First-principles data

| Formula | Symmetry | Functional | Result | experiment |
|---|---|---|---|---|
| chalcopyrite copper aluminum diselenide | - | an optimally tuned hybrid with spin-orbit coupling | computed band gap 2.60 eV | band gap 2.7 eV (chalcopyrite, direct) |
| Co3Ni2 | R-3m | r2SCAN meta-GGA | bulk modulus 218 GPa | - |